Simulation summary

Calculations on Pb2Cd3ZnSr2Si2 (space group C2, no. 5) with SG4 yield a calculated band gap of 0.00 eV.

Calculations on Al5N4Sb (space group I-4m2) with r2SCAN yield a ΔHf of -1.06 eV per atom.